Calculated properties

We ran r²SCAN on PbZnSSe (Cm) (remark: doubtful) and found that its mean electron mass is 0.24 electron masses.
We ran SOGGA11 on tungsten(VI) oxide (P-421m) (uniaxial ε_[001] = -2.4%, ε⊥ = 0) (remark: doubtful) and found that its mean electron mass is 0.30 electron masses. In experiments on unstrained WO3 (P21/c), the electron mass is 0.9 m_e (298 K, approximate value).
When Pb5CdSeTe5 (P3m1) is calculated with PBEsol, the mean electron mass is 0.16 electron masses.
We ran rVV10 on p-chloranil (C6Cl4O2) (under an applied pressure of 3 GPa) (remark: doubtful) and found that its mean electron mass is 2.50 electron masses.
When C10H6Te2 (P-1) (under biaxial strain of -2.4% in the (001) plane) is calculated with HSE06+D3, the mean electron mass is 1.60 electron masses.
When AgGa2PSe2 (I-4m2) is calculated with r2SCAN+rVV10, the mean electron mass is 0.10 electron masses.
We ran TASK on NaCaIrH6 (P4/nmm) and found that its mean electron mass is 0.56 electron masses.
We ran rev-vdW-DF2 on C2H3AgClN (P21/m) (under an applied pressure of 3 GPa) and found that its mean electron mass is 1.58 electron masses.
We ran r²SCAN on Ag2SiS3 (P21/c) (under biaxial strain of +1% in the (001) plane) and found that its mean electron mass is 0.26 electron masses.
When LiGaSnSe4 (Aem2) is calculated with AK13, the mean electron mass is 0.54 electron masses.
When carbon dioxide phase I (under an applied pressure of 0.5 GPa) is calculated with r2SCAN+D3(BJ), the mean electron mass is 0.71 electron masses.
When SrPtCl6 (R-3m) (on the lattice of SrPtBr6) is calculated with optB88-vdW (remark: doubtful), the mean electron mass is 0.62 electron masses.